| Compound | Case | Method | Remark | Thermochemical threshold energy at 0 K [eV] |
|---|---|---|---|---|
| gas-phase dissociative electron attachment e⁻ + Rh(acac) → Rh + acac⁻ | acac: acetylacetonato | PBE0-D3(BJ)//ωB97X-D3(BJ) | not checked against measurements; a ground state's spin is unsure; an atom's spin-orbit lowering may be too small | 0.53 |
| the gas-phase dissociative ionization e⁻ + Ca(O2CH) → Ca⁺ + O2CH + 2 e⁻ | - | B2GP-PLYP-D3(BJ)//ωB97X-D3(BJ) | not checked against measurements | 10.82 |